Computed values

Compound & Symmetry & Case & Theory & Relative weight of the Wigner coherence term in κ$_{lat}$ at room temperature (BTE with an ML interatomic potential) [%] & 4-phonon scattering normalised by total scattering for heat-transporting modes at room temperature (phonon Boltzmann equation, MLFF) [%] & Mean free path above which phonons carry half of the heat at room temperature (Boltzmann transport, machine-learned potential) [nm] & κ$_L$ along a at room temperature (MLIP, BTE) [W/(m K)] & MLIP-based phonon thermal conductivity in the b direction at room temperature from Boltzmann transport theory [W/(m K)] & κ$_L$,c(300 K) from MLIP + phonon BTE [W/(m K)] & measured \\
\hline
BiB$_3$O$_6$ & No. 5 & temperature: 300 & Boltzmann equation in PET-MAD, on a structure that the potential relaxed and DFT didn't & 6.49 & 16.6 & 17.2 & 7.38 & 3.35 & 3.17 & - \\
CsBe$_2$I$_5$ (cesium beryllium iodide) & No. 157 & temperature: 300 & Boltzmann equation in PET-MAD, on a structure that the potential relaxed and DFT didn't & 14.00 & 21.0 & 8.1 & 0.68 & 0.68 & 0.21 & - \\
BN & F-43m & temperature: 300 & Boltzmann equation in PET-MAD, on a structure that the potential relaxed and DFT didn't & 0.28 & 0.80 & 275.2 & 845.27 & 845.27 & 845.27 & thermal conductivity 6 W/(cm K) (cubic, polycrystal), thermal conductivity 7.4 W/(cm K) (zinc blende, 300 K, highest experimentally achieved) \\
CuBeSi3As5 & P1 & temperature: 300 & Boltzmann equation in PET-MAD, on a structure that the potential relaxed and DFT didn't & 0.33 & 8.0 & 343.9 & 23.10 & 22.83 & 24.09 & - \\
Cu$_2$MgGeTe$_4$ & No. 121 & temperature: 300 & Boltzmann equation in PET-MAD, on a structure that the potential relaxed and DFT didn't & 0.92 & 15.8 & 132.1 & 7.84 & 7.84 & 7.27 & - \\
Cs$_2$GeO$_3$ & No. 64 & temperature: 300 & Boltzmann equation in PET-MAD, on a structure that the potential relaxed and DFT didn't & 21.90 & 10.0 & 4.2 & 1.39 & 0.59 & 0.69 & - \\
Sn$_2$GeSi & No. 122 & temperature: 300 & Boltzmann equation in PET-MAD, on a structure that the potential relaxed and DFT didn't & 0.46 & 24.2 & 901.5 & 34.67 & 34.67 & 32.64 & - \\
NaAlGe$_2$Si & No. 156 & temperature: 300 & Boltzmann equation in PET-MAD, on a structure that the potential relaxed and DFT didn't & 2.70 & 16.1 & 15.0 & 4.74 & 4.74 & 1.36 & - \\
CaHgO$_2$ (calcium mercury oxide) & No. 166 & temperature: 300 & Boltzmann equation in PET-MAD, on a structure that the potential relaxed and DFT didn't & 1.23 & 7.3 & 34.0 & 11.79 & 11.79 & 16.41 & - \\
MgB$_2$C$_2$ & No. 58 & temperature: 300 & Boltzmann equation in PET-MAD, on a structure that the potential relaxed and DFT didn't & 0.56 & 4.9 & 20.6 & 44.59 & 12.36 & 75.31 & - \\
Rb$_6$Cd$_3$V$_4$S$_{16}$ (rubidium cadmium vanadium sulfide) & No. 220 & temperature: 300 & Boltzmann equation in PET-MAD, on a structure that the potential relaxed and DFT didn't & 46.15 & 23.0 & 19.0 & 0.39 & 0.39 & 0.39 & - \\
ScZn2CsO4 & P63/mmc, hexagonal & temperature: 300 & Boltzmann equation in PET-MAD, on a structure that the potential relaxed and DFT didn't & 2.90 & 8.3 & 21.7 & 9.29 & 9.29 & 7.93 & - \\
TiGeO4 & I41md & temperature: 300 & Boltzmann equation in PET-MAD, on a structure that the potential relaxed and DFT didn't & 10.92 & 10.4 & 16.4 & 8.06 & 8.06 & 10.64 & - \\
NaAuO2 & C2/m & temperature: 300 & Boltzmann equation in PET-MAD, on a structure that the potential relaxed and DFT didn't & 1.20 & 10.9 & 35.1 & 3.17 & 37.76 & 5.11 & - \\
YScO$_2$HF & No. 160 & temperature: 300 & Boltzmann equation in PET-MAD, on a structure that the potential relaxed and DFT didn't & 12.45 & 10.1 & 14.1 & 3.76 & 3.76 & 5.04 & - \\
AuAsTe & C2/c & temperature: 300 & Boltzmann equation in PET-MAD, on a structure that the potential relaxed and DFT didn't & 2.06 & 11.1 & 38.6 & 3.45 & 1.28 & 3.56 & - \\
Ga3PTe3 & Cc & temperature: 300 & Boltzmann equation in PET-MAD, on a structure that the potential relaxed and DFT didn't & 1.10 & 8.8 & 117.7 & 6.17 & 3.95 & 6.23 & - \\
Zn$_3$MoN$_4$ (zinc molybdenum nitride) & No. 215 & temperature: 300 & Boltzmann equation in PET-MAD, on a structure that the potential relaxed and DFT didn't & 0.99 & 7.5 & 217.3 & 45.22 & 45.22 & 45.22 & - \\
Li$_2$VSiO$_5$ & No. 129 & temperature: 300 & Boltzmann equation in PET-MAD, on a structure that the potential relaxed and DFT didn't & 17.86 & 23.8 & 9.1 & 3.94 & 3.94 & 2.53 & - \\
Mg$_3$Cd$_5$S$_8$ (magnesium cadmium sulfide) & No. 156 & temperature: 300 & Boltzmann equation in PET-MAD, on a structure that the potential relaxed and DFT didn't & 1.85 & 19.4 & 41.1 & 9.87 & 9.87 & 3.16 & - \\
CaBeO$_2$ (calcium beryllium oxide) & No. 152 & temperature: 300 & Boltzmann equation in PET-MAD, on a structure that the potential relaxed and DFT didn't & 5.87 & 3.5 & 47.5 & 7.91 & 7.91 & 9.35 & - \\
Al$_2$O$_3$ (aluminum oxide) & No. 36 & temperature: 300, grain: 20 & Boltzmann equation in PET-MAD, on a structure that the potential relaxed and DFT didn't & 1.21 & 13.5 & 52.2 & 20.21 & 28.53 & 27.54 & Al2O3 (corundum, R-3c): thermal conductivity 0.3 W/(cm K), or 30 W/(m K) (in the basal plane, 298 K); Al2O3 (sapphire, R-3c): thermal conductivity 40 W/(m K) (single crystal, along c, 298 K) \\
GaAlP$_2$ (gallium aluminum phosphide) & No. 160 & temperature: 300 & Boltzmann equation in PET-MAD, on a structure that the potential relaxed and DFT didn't & 0.43 & 7.2 & 286.9 & 54.06 & 54.06 & 42.34 & - \\
InZn3PSe3 & R3m, rhombohedral & temperature: 300 & Boltzmann equation in PET-MAD, on a structure that the potential relaxed and DFT didn't & 0.68 & 15.8 & 124.1 & 15.61 & 15.61 & 12.13 & - \\